Computed values

With HSE, we obtain for the In3Zn2 (100) surface (P4/mbm) (7.2 Å slab) a density of states within about 0.2 eV of the Fermi level of 0.306 states/eV per atom. With r²SCAN, we obtain for the Al2Ir (001) surface (Cmcm) (17.8 Å slab) a density of states within about 0.2 eV of the Fermi level of 0.260 states/eV per atom. Calculations on the GeTi2 (001) surface (I4/mmm) (14.3 Å slab) with LDA (VWN) yield a density of states within about 0.2 eV of the Fermi level of 1.203 states/eV per atom. With r2SCAN+D3(BJ), we obtain for a sheet of HfSbSe4 (C2/m) (4 layers) a density of states within about 0.2 eV of the Fermi level of 0.317 states/eV per atom. Calculations on the MgMnSc2 (110) surface (P4/mmm) (8.9 Å slab) with GGA-PBEsol yield a density of states within about 0.2 eV of the Fermi level of 0.950 states/eV per atom, a spin polarisation near the Fermi level of -11.81 % and a largest spin moment on one atom of 2.550 μB. With r²SCAN, we obtain for the Ag2AlAu5 (100) surface (Pbam) (8.4 Å slab) a density of states within about 0.2 eV of the Fermi level of 0.325 states/eV per atom. Calculations on the Ag3Cu7 (110) surface (Pmmm) (8.1 Å slab) with r²SCAN (remark: doubtful) yield a density of states within about 0.2 eV of the Fermi level of 0.289 states/eV per atom. With HSE, we obtain for the InSn (11-20) surface (P-6m2) (9.7 Å slab) (remark: doubtful) a density of states within about 0.2 eV of the Fermi level of 0.510 states/eV per atom. Calculations on the SSc3Se2 (100) surface (Immm) (7.5 Å slab) with HSE yield a density of states within about 0.2 eV of the Fermi level of 0.402 states/eV per atom. Calculations on a slab model of the (001) surface of Ba3Sr (roughly 14 Å in thickness, corresponding to a {110} face of the cubic parent) with MS-PBEl yield a density of states within about 0.2 eV of the Fermi level of 1.335 states/eV per atom. Calculations on the B2Hf2In (110) surface (Cmmm) (9.1 Å slab) with r2SCAN+SOC yield a density of states within about 0.2 eV of the Fermi level of 0.344 states/eV per atom. Calculations on the (110) surface of Sn2SSe2Te (Imm2) (16.3 Å film) with N12 yield a density of states within about 0.2 eV of the Fermi level of 0.231 states/eV per atom. Calculations on the (110) surface of Fe5Pt3PdNi (P4mm) (5.6 Å film) with r²SCAN yield a density of states within about 0.2 eV of the Fermi level of 0.699 states/eV per atom, a spin polarisation near the Fermi level of -57.42 % and a largest spin moment on one atom of 3.502 μB. Calculations on the GaPt2Sc2 (100) surface (Immm) (8.5 Å slab) with HISS+SOC yield a density of states within about 0.2 eV of the Fermi level of 0.437 states/eV per atom. With r²SCAN, we obtain for the Ag4Sc5Zn (101) surface (P4/mmm) (13.2 Å slab) a density of states within about 0.2 eV of the Fermi level of 0.829 states/eV per atom. With GGA-PBEsol, we obtain for the CCrGeMn2 (100) surface (I4/mcm) (7.8 Å slab) a density of states within about 0.2 eV of the Fermi level of 0.842 states/eV per atom, a spin polarisation near the Fermi level of 10.06 % and a largest spin moment on one atom of 2.440 μB.